Calculated properties

* vertical heterostructure of one SnSe$_2$ monolayer on one polar α-In$_2$Se$_3$-type In$_2$S$_3$ monolayer, 1×1/1×1 interface, polar sheet strained to commensurability, its P toward SnSe$_2$, contact on its CN = 4 side: rev-vdW-DF2 with spin-orbit coupling (remark: not checked against measurements) conduction band edge of SnSe2 relative to the vacuum below the polar layer -6.835 eV